Computed values

According to r2SCAN+U, ZnCo3(P2O7)2 [P21/c] has a formation energy of -2.12 eV/atom.